Computed values

When neutral interstitial H in hafnium zirconium titanium oxide HfZrTi₂O₈ [P2] (vs. pure elements, 36 atoms/cell) is calculated with r2SCAN meta-GGA (remark: doubtful: it includes the strain energy of another functional's geometry), the E_form is 0.9 eV. When GeNiSi (110) [F-43m] (9.8-Å-thick slab) is calculated with DFT (PBE), the computed band-gap energy is 0.0 eV. When the (110) surface of PtNiSi [F-43m] (5.8 Å film) is calculated with DFT (PBEsol), the WF is 4.9 eV. When Sn₂Si₃C₄Ge [P3m1] is calculated with DFT (PBE), the density of states within about 0.4 eV of the Fermi energy is 0.101 states/eV per atom.